Simulation summary

O at the Σ9 (111)/(-1-15)[1-10] asymmetric tilt grain boundary in fcc Cu, 1.0 at/nm² of solute by r2SCAN (remark: this method missed its lab check; a lower structure may exist) → minimum segregation energy over all sites, relative to the most stable bulk Cu site (negative if bound) -0.83 eV